Computed values

Within B3LYP-D4/C-PCM, the INT2 structure on the aqueous-phase pathway for Zr–O scission of Zr(OH)$_{3}$-OZr(OH)$_{3}$ (a molecular model of ZrO$_{2}$) by the HF$_{2}$⁻ anion (2 further explicit waters, etchant at 1 mol/L, a path on which the metal first binds the new group; at this point: with the bond whole and a new group other than water on the metal) is found to have an interatomic distance r(Zr-O) for the bond to the departing group of 1.956 angstrom.
Within harmonic transition-state theory on optB88-vdW//rev-vdW-DF2, the reaction MoO2(acac)2* → MoO(acac)2* + O* on Mo(321) precovered with 1.2 acac per nm² (1.67 nm² cell, acac: acetylacetonate) (remark: the same calculation in rev-vdW-DF2 missed its lab check on clean surfaces' barriers; the saddle has no imaginary mode on a rigid slab; may be too fast, as any rise to the separated fragments isn't counted) is found to have a log₁₀ of the forward rate constant k$_{f}$ (s⁻¹) at 200 °C of 10.2, a log₁₀ of the forward rate constant k$_{f}$ (s⁻¹) at 300 °C of 10.6, a log₁₀ of the forward rate constant k$_{f}$ (s⁻¹) at 400 °C of 10.8 and a log10(reaction probability per collision from the gas) at 300 °C, site blocking by the layer ignored of 0.0.
Within r2SCAN, Pb at the Cu/TiN coincidence phase boundary with (111) planes facing each other and N-terminated TiN (substituting on the most open Cu site, one solute atom per 0.66 nm², matched at 4:3 surface cells, rotated by 30°, TiN strained by -2.4% and -2.4%) (remark: not checked against measurements; an idealized interface, with no sites tried inside the TiN) is found to have an impurity segregation energy with respect to the substitutional position in bulk Cu (negative = attractive) of 0.12 eV.
the fourth transition state in the aqueous cleavage of the Si-O bond of SiF3-OSiH3 (a cluster model of SiO2) by HF (6 further explicit waters, etchant at 1 mol/L, associative path; at this point: Si-O breaks and H transfer) was studied in B3LYP-D4/C-PCM, where its interatomic distance r(Si-O) for the bond to the departing group equals 2.852 angstrom and its imaginary-mode frequency ν$_{i}$ (magnitude) equals 67 1/cm.
A substitutional platinum impurity at the germanium site (PtGe) in rutile germanium(IV) oxide (M$_{tot}$ = 1 μ_B at q = +1, M$_{tot}$ = 0 μ_B at q = 0) was studied in HISS + one-dimensional multiphonon theory with HSE06 coupling (remark: such values missed their lab check badly, and real capture can be far faster), where its direct non-radiative multiphonon capture cross-section for holes at 300 K, defect initially in charge state 0 equals 8.5e-15 cm².
Mn diffusion along the Σ13 (510)[001] symmetric tilt grain boundary in fcc Cu was studied in r2SCAN (remark: this method missed its lab check), where its ΔE$_{sub}$ of Mn relative to the most stable Mn state there equals 0.00 eV, its relative energy of the substitutional Mn–vacancy pair on Cu sites, referenced to the most stable Mn state there equals 0.32 eV and its interstitial or interstitialcy Mn defect energy, with the most stable Mn state there as zero equals 0.42 eV.
gaseous RhCl3(CO)2 was studied in PW6B95-D3(BJ)//ωB97X-D3(BJ), where its ΔE(singlet → triplet) equals 38.7 kJ/mol.
Rh impurity in nickel disilicide (space group Fm-3m) (rich limits from the elemental reference phases or the onset of spontaneous vacancy formation, neglecting secondary compound phases) was studied in optB86b-vdW on r²SCAN geometries (remark: not checked against measurements), where its equilibrium E$_{a}$ for interstitial diffusion from the ground-state site, Ni-rich equals 4.14 eV and its equilibrium E$_{a}$ for interstitial diffusion from the ground-state site, Si-rich equals 4.30 eV.
The O atom (of those within 4 Å) whose 1s level changes most at an O vacancy (charge +2) in indium zinc oxide (amorphous, 1 In per 5 Zn) was studied in r2SCAN (remark: such values missed their lab check; a learned potential made the glass; some sites aren't minima in HSE06; some sites include a lasting rearrangement of the glass), where its average absolute ¹⁷O quadrupole coupling constant C_Q for 25 sites equals 2.53 MHz, its min abs(C_Q) of ¹⁷O over 25 sites equals 1.28 MHz, its ¹⁷O NMR quadrupolar coupling magnitude abs(C_Q), highest of 25 sites equals 5.92 MHz, its spread (1 s.d.) in the absolute value of the nuclear quadrupole coupling constant C_Q of ¹⁷O among 25 sites equals 1.08 MHz, its mean absolute ¹⁷O NQCC (C_Q) for the 3 sites with a first coordination shell of 2 In and 2 Zn equals 3.02 MHz and its mean absolute ¹⁷O NQCC (C_Q) for the 11 sites with a first coordination shell of 1 In and 3 Zn equals 2.56 MHz.
Within r²SCAN+rVV10 with PBEsol's Born charges and ε∞, perovskite-type CaTiO$_{3}$ co-doped on the Ti sublattice with 1 Mg and 1 W per 8 formula units (most stable configuration found, fully relaxed, P1 symmetry, pseudocubic a ≤ b ≤ c, clamped single-domain values at 0 K) (remark: this method missed its lab check; the cell is polar, so this may be a frozen ferroelectric's response; r2SCAN+rVV10 overestimates undoped CaTiO3's permittivity) is found to have a dielectric constant along b between fields of ±1 MV/cm of 138, a ΔP$_{b}$ at 1 MV/cm (stiffer polarity) of 12.02 μC/cm², an ESD at 1 MV/cm along b (stiffer bias polarity) of 4.70 J/cm³, a field-induced polarization at 1 MV/cm along b in the softer sense of 12.25 μC/cm² and a stored energy density at 1 MV/cm along the b axis for the softer field polarity of 4.73 J/cm³.
Within HSE06, Ge on Ga's site next to Mg on Ga's site in beta-Ga2O3 (space group C2/m) (charge +1, spin 1/2, on the Ga site with 4 O at a mean 1.84 Å and the Ga site with 6 O at a mean 2.00 Å, about C1 symmetry, nucleus: Ga with 4 O at 1.82 to 1.91 Å, 3.27 Å from the atom with the most spin) (remark: the isotropic part lacks core polarization) is found to have an isotropic hyperfine parameter a(⁶⁹Ga) of -39.6 MHz and a b(⁶⁹Ga) (axial hf term, A∥ = a + 2b) of 0.58 MHz.
Within r2SCAN, an O atom (bonded to 2 In and 1 Zn; 3.71 Å from the defect) at two interstitial H from a split H2 (charge 0; as one H on metal and a hydroxyl; the metals nearest to either H are Zn at 1.6 Å, In at 2.7 Å, In at 2.8 Å, Zn at 2.8 Å and In at 3.1 Å) in amorphous In-Ga-Zn-O (In:Ga:Zn = 2:1:2) (remark: not checked against measurements; a learned potential made the glass; with the core hole its sign may differ) is found to have an initial-state chemical shift of the O 1s binding energy from its mean in the defect-free film of -1.05 eV and an O 1s binding energy shift in the initial-state approximation, relative to the same atom without the defect of -0.12 eV.
gaseous Ag(Me-amd) (name: (N,N'-dimethylacetamidinato)silver) was studied in binary-encounter-Bethe (BEB) theory on G0W0 levels//ωB97X-D3(BJ) (remark: not checked against measurements), where its peak total electron-impact ionisation cross-section equals 23.4 Å² and its incident electron energy at maximum ionization cross section equals 75 eV.
An In atom (bonded to 5 O; to 6 O without the defect; 2.37 Å from the defect) at an O vacancy (charge +2; the missing O was bonded to 3 In and 1 Ga; nearest metals In at 2.3 Å, In at 2.4 Å, Ga at 2.4 Å, In at 2.5 Å and Ga at 3.7 Å) in amorphous In-Ga-Zn oxide (In:Ga:Zn = 3:2:1) was studied in HSE06 on r²SCAN geometries (remark: such values missed their lab check, which had only other elements; a learned potential made the glass), where its indium-115 quadrupolar coupling C_Q equals -378 MHz.
Within PBE0-D3(BJ) on r²SCAN+rVV10 geometries, the reaction Si-O + HCl → Si-Cl + H-O of one molecule with one Si-O bond in densified a-SiO$_{2}$ (local geometry of one site selected for a low transition state: Si–O 1.65 Å, Si–O–Si 116°, 4 O nearest neighbours at the attacked Si, 2 Si at the leaving O) (remark: the same calculation in r2SCAN+rVV10 missed its lab check on reaction energies; the glass is a bond-switching model) is found to have an energy of reaction from the separated gas molecule and glass, negative when energetically favored of 0.34 eV.
gaseous Ni(C2Me2)(CO)2 (name: (2-butyne)dicarbonylnickel) was studied in G0W0@ωB97X-D3(BJ)//ωB97X-D3(BJ) (remark: not checked against measurements), where its ionization energy of occupied level 13, counted from the highest, degenerate levels grouped equals 15.8 eV, its ionization energy of occupied level 14, counted from the highest, degenerate levels grouped equals 15.9 eV, its ionization energy of occupied level 15, counted from the highest, degenerate levels grouped equals 16.3 eV, its ionization energy of occupied level 16, counted from the highest, degenerate levels grouped equals 18.9 eV, its ionization energy of occupied level 17, counted from the highest, degenerate levels grouped equals 21.9 eV and its ionization energy of occupied level 18, counted from the highest, degenerate levels grouped equals 23.7 eV.
Within optB88-vdW//rev-vdW-DF2, SiHCl3 adsorbed on Ru/Si-terminated CsCl-type RuSi(110) precovered with 16.5 Ru per nm² (0.97 nm² cell) (remark: the same calculation in rev-vdW-DF2 missed its lab check on clean surfaces; the program warned about an electronic state; an adsorbed state may be short-lived; it may split as it lands) is found to have a binding energy to the surface (negative if bound) of -0.74 eV.
An O atom (bonded to 2 In and 1 Ga; 3.58 Å from the defect) at an O vacancy (charge 0; the missing O was bonded to 3 In and 1 Ga; nearest metals In at 2.0 Å, In at 2.1 Å, In at 2.1 Å, Ga at 2.3 Å and Ga at 4.0 Å) in amorphous In-Ga oxide (In:Ga = 2:1) was studied in HSE06 on r²SCAN geometries (remark: such values missed their lab check; a learned potential made the glass; it may ionize in a larger cell), where its nuclear quadrupole coupling constant C_Q of ¹⁷O equals 4.85 MHz.
Within r²SCAN+rVV10 + SOC, an interstitial Ti atom located within the sheet of suspended monolayer TiS$_{3}$ (remark: a carrier spreads over the cell; the same atoms are lower as another defect; such values missed their lab check) is found to have an E(0/+) - E$_{VBM}$ of 0.25 eV, an E$_{CBM}$ - E(0/+) of 0.27 eV and an absolute (+1/0) transition level (vacuum level = 0) of -5.34 eV.
Within binary-encounter-Bethe (BEB) theory on G0W0 levels//ωB97X-D3(BJ), gaseous Al(SiMe3)Cl (name: chloro(trimethylsilyl)aluminium) (remark: not checked against measurements) is found to have a total electron-impact ionization cross section at 8 eV of 0.152 Å², a total electron-impact ionization cross section at 10 eV of 0.639 Å², a total electron-impact ionization cross section at 12 eV of 1.62 Å², a total electron-impact ionization cross section at 15 eV of 4.23 Å², a total electron-impact ionization cross section at 20 eV of 9.41 Å² and a total electron-impact ionization cross section at 30 eV of 15.9 Å².
An O atom (of a hydroxyl; neighbours Ga at 1.85 Å (which has 4 O), In at 2.20 Å (6 O); H at 1.003 Å; 1.0 Å from the defect) at interstitial H (charge +1; as a hydroxyl; nearest metals Ga at 2.4 Å, Ga at 2.5 Å, In at 2.6 Å, Ga at 2.9 Å and In at 3.3 Å) in indium gallium oxide (amorphous, 1 In per 2 Ga) was studied in HSE06 on r²SCAN geometries (remark: such values missed their lab check; a learned potential made the glass; includes a lasting rearrangement of the glass), where its nuclear quadrupole coupling constant C_Q of ¹⁷O equals 6.65 MHz and its η (EFG) equals 0.65.
Within transition-state theory on rev-vdW-DF2//r²SCAN+rVV10, the reaction SiH2Cl2 → SiH2Cl* + Cl* (dissociative adsorption) on anatase TiO$_{2}$(101) without adsorbates (cell area 1.16 nm²) (remark: r2SCAN+rVV10 missed its lab check on barriers; other bonds change too) is found to have a common logarithm of the rate coefficient in s⁻¹ for reaction from the adsorbed state at T = 400 °C of 10.3.
H loss from Si$_{3}$H$_{8}$* to give SiH$_{3}$SiHSiH$_{3}$* and H* on the Si-terminated (110) facet of Mo$_{3}$Si already carrying 7.4 Br adatoms per nm² (supercell area of 1.35 nm²) was studied in RPBE//rev-vdW-DF2 (remark: the layer rearranges into a higher form than its reference, and a lower one may exist; the saddle has no imaginary mode on a rigid slab), where its reverse activation barrier from the separately adsorbed products equals 0.36 eV.
A vacancy–nitrogen defect pair (Va$_{\mathrm{Ni}}$–N$_{\mathrm{i}}$) in Al$_{3}$Ni$_{5}$ (space group Cmmm) (vacant Ni 2a site, cell with a shorter than b) was studied in RPBE (remark: not checked against measurements), where its formation energy above that of the most favorable N site, at the Ni-rich extreme where the formation energy of a native defect falls to zero equals 0.90 eV, its formation energy above that of the most favorable N site, at the Al-rich extreme where the formation energy of a native defect falls to zero equals 0.58 eV and its formation energy relative to the most stable N site, at the midpoint of the chemical potential range equals 0.74 eV.